Relaxed structures from a DFT study of the gas-phase ligand exchange SiH(N(CH3)2)3 + AlCl3 → SiHCl(N(CH3)2)2 + Al(N(CH3)2)Cl2

They can include metastable forms and fragments. Learned potentials proposed many of the starting structures.

A free molecule (4 C, 1 Cl, 13 H, 2 N and 1 Si atoms, singlet), relaxed in ωB97X-D3(BJ):
21
pbc="F F F"
C -0.121 1.698 1.101
H 0.078 2.752 0.831
H -0.636 1.689 2.079
H 0.845 1.187 1.219
N -0.921 1.025 0.093
C -2.215 1.638 -0.139
H -2.771 1.08 -0.907
H -2.121 2.687 -0.479
H -2.82 1.635 0.786
Si -0.205 -0.003 -1.056
H -1.321 -0.591 -1.834
Cl 0.943 1.005 -2.462
N 0.843 -1.089 -0.265
C 0.382 -1.776 0.931
H 1.139 -1.712 1.735
H 0.187 -2.848 0.738
H -0.546 -1.319 1.303
C 2.064 -1.65 -0.812
H 1.933 -2.712 -1.095
H 2.385 -1.093 -1.701
H 2.879 -1.602 -0.067

The reactants' complex (1 Al, 6 C, 3 Cl, 19 H, 3 N and 1 Si atoms, singlet), relaxed in ωB97X-D3(BJ):
33
pbc="F F F"
C -0.416 -2.615 0.885
H 0.675 -2.549 0.827
H -0.755 -3.25 0.049
H -0.679 -3.117 1.833
N -1.028 -1.298 0.832
C -2.473 -1.348 0.991
H -2.894 -0.338 1.101
H -2.969 -1.836 0.131
H -2.738 -1.918 1.899
Si -0.247 0.193 0.622
H -1.037 1.225 1.337
N 1.371 0.302 1.103
C 1.818 1.445 1.886
H 0.981 2.122 2.11
H 2.59 2.018 1.34
H 2.253 1.119 2.848
C 2.441 -0.656 0.858
H 2.17 -1.366 0.067
H 2.691 -1.218 1.776
H 3.345 -0.131 0.513
N -0.431 0.836 -1.106
C -0.242 2.314 -1.053
H -1.036 2.777 -0.447
H -0.278 2.729 -2.071
H 0.737 2.543 -0.615
C -1.808 0.538 -1.584
H -1.921 -0.545 -1.719
H -1.984 1.038 -2.545
H -2.551 0.897 -0.854
Al 0.843 0.165 -2.443
Cl 0.077 0.829 -4.308
Cl 2.73 1.041 -2.042
Cl 0.768 -1.945 -2.219
